{"formula": "tetragonal (P4mm) BaTiO3(001) sandwiched between short-circuited Pd(001) electrodes", "case": "16 cation planes thick, ending in TiO2 below and BaO above, fcc Pd strained to fit the film, abrupt single-domain model, polarized toward the top interface, at the interface that the polarization points toward", "xc": "r2SCAN+rVV10", "remark": "not checked against measurements", "areal density of contacts from the film's Ba to the electrode's Pd [per nm²]": 31.8, "shortest length of contacts from the film's Ba to the electrode's Pd [Å]": 2.98, "mean length of contacts from the film's Ba to the electrode's Pd [Å]": 3.79}